r2SCAN+rVV10 shifted to the HSE06 gap gives C10H5Cl4NS2 [P2_1] a long-wavelength index of refraction of 1.89, an ε_inf of 3.59, a 589 nm refractive index of 1.96, a long-wavelength birefringence of 0.410, a 589 nm birefringence of 0.478 and an Abbe value of 17.

r2SCAN+U+rVV10 shifted to the HSE06 gap predicts that Cs2MnSnCl6 [Fm-3m] has a long-wavelength index of refraction of 1.91, an ε_inf of 3.64, a 589 nm refractive index of 1.98, an Abbe value of 17, a direct absorption edge (α = 1 μm⁻¹) of 3.64 eV and a theoretical absorption edge offset above Eg of 0.26 eV.

r2SCAN shifted to the HSE06 gap gives ordered Rb0.25Li0.75PaO3 [Im-3] a long-wavelength index of refraction of 1.98, an ε_inf of 3.94, a 589 nm refractive index of 2.02, an Abbe value of 36, a direct absorption edge (α = 1 μm⁻¹) of 5.35 eV and a theoretical absorption edge offset above Eg of 0.25 eV.

r2SCAN shifted to the HSE06 gap predicts that La3ONSe2 [C2/m] has a long-wavelength index of refraction of 2.42, an ε_inf of 5.87, a 589 nm refractive index of 2.57, a long-wavelength birefringence of 0.056, a 589 nm birefringence of 0.054 and an Abbe value of 12.

r2SCAN+rVV10 shifted to the HSE06 gap gives WO2Cl2 [Pmc21] a long-wavelength index of refraction of 2.03, an ε_inf of 4.12, a 589 nm refractive index of 2.15, a long-wavelength birefringence of 0.239, a 589 nm birefringence of 0.318 and an Abbe value of 11.

r2SCAN+rVV10 shifted to the HSE06 gap predicts that the sodium barium thorium telluride Na2BaThTe4 [P2/m] has a long-wavelength index of refraction of 2.54, an ε_inf of 6.46, a 589 nm refractive index of 2.88, a long-wavelength birefringence of 0.142, a 589 nm birefringence of 0.227 and a direct absorption edge (α = 1 μm⁻¹) of 2.63 eV.

r2SCAN+rVV10 shifted to the HSE06 gap predicts that C15H22AlNO [P-1] has a long-wavelength index of refraction of 1.70, an ε_inf of 2.89, a 589 nm refractive index of 1.74, a long-wavelength birefringence of 0.309, a 589 nm birefringence of 0.364 and an Abbe value of 22.

r2SCAN+rVV10 shifted to the HSE06 gap predicts that NaInTeS [Cc] has a long-wavelength index of refraction of 2.36, an ε_inf of 5.57, a 589 nm refractive index of 2.57, a long-wavelength birefringence of 0.201, a 589 nm birefringence of 0.225 and a direct absorption edge (α = 1 μm⁻¹) of 2.55 eV.